| Compound | Theory | Change in enthalpy on reaction, ΔH, at 298 K [eV] |
|---|---|---|
| reaction of WF₆ gas with 3 CH₃CH₂OH gas to form solid tungsten, 3 CH₃CHO(g) and 6 HF(g) | CCSD(T) with measured sublimation enthalpies | 3.97 |